At the hybrid DFT (HSE06) level, CeSr2O4(1 1 0) surface (Pbam) (Sr-terminated, with O beneath, from the bulk band edges) shows an ionization potential of 4.6 eV. At the hybrid DFT (HSE06) level, the (001) surface of C6H12N2O6P2Zn2 (P21/c) (ending in Zn over O, from the bulk band edges) shows an ionization potential of 8.2 eV.